Calculated properties

compound & symmetry & system & functional & remark & result \\
\hline
beta-hafnium nitride iodide & - & two-dimensional structure, 3-layer-thick film & PBE+D3(BJ) & - & cleavage energy 0.4 J/m2 \\
GaInAsSb & #160 & Sb$_\text{i}^{0}$ center, periodic cell with 52 atoms & LDA & - & density of states within about 0.4 eV of the Fermi level 0.163 states/eV per atom \\
AlIn$_{2}$AsSb$_{2}$ & #156 & - & PBE & - & theoretical band gap 0.0 eV \\
Al$_{3}$Lu & #194 & Zn$_\text{Al}$ center, sublattice concentration 1/18 & rev-vdW-DF2 & - & density of states within about 0.4 eV of the Fermi level 0.366 states/eV per atom \\
rutile TiO2 & P42/mnm & neutral Ti vacancy, 24-atom cell & PBE0 & - & theoretical gap between filled and empty levels 2.152 eV; net spin moment of the cell 4 μB; largest spin moment on one atom 1.005 μB \\
scandium monosulfide & #71 & - & PBE & - & density of states within about 0.4 eV of the Fermi level 0.530 states/eV per atom \\
C49 titanium disilicide & - & (001) facet, slab thickness = 5.4 Å & PBE & doubtful & density of states within about 0.2 eV of the Fermi level 0.475 states/eV per atom \\
MoTiWS$_{6}$ & #156 & V$_\text{W}^{0}$ center, periodic cell with 36 atoms & GFN1-xTB (tight binding) & - & density of states within about 0.4 eV of the Fermi level 0.330 states/eV per atom \\
Pt$_{2}$PdCs$_{2}$Se$_{4}$ & #69 & (110) facet, slab thickness = 11.4 Å & PBEsol & - & work function 4.1 eV \\
Ga$_{3}$PAsSb & #44 & P$_\text{Sb}^{0}$ center, pure-element reservoirs, 30-atom supercell & PET-OMat-S+D3(BJ) (machine-learned potential) & - & formation energy -0.7 eV \\
Ni$_{3}$CoB$_{2}$ & #42 & - & PBE & - & theoretical band gap 0.0 eV \\
VMnO3 & R32 & - & PBEsol & - & formation energy -2.0 eV/atom \\
gray tin (tin) & - & (110) facet, 11.5 Å slab, dangling bonds saturated with H & PBEsol & - & surface energy relative to the bulk and H2 molecules 0.475 J/m² \\
AgBiO2 & C2/m & (010) surface, 8.8 Å film & HSE06 & - & theoretical smallest direct gap 2.138 eV \\
CuPd$_{2}$Li & #225 & Fe$_\text{Pd}$ center, sublattice concentration 1/16 & r²SCAN+rVV10 & - & density of states within about 0.4 eV of the Fermi level 0.403 states/eV per atom; spin polarisation near the Fermi level -22.14 %; net spin moment of the cell 3.904 μB; largest spin moment on one atom 3.391 μB \\
MgHfO3 & C2/m & - & MACE-MPA-0 (machine-learned potential) & - & elastic Debye temperature 403.6 K \\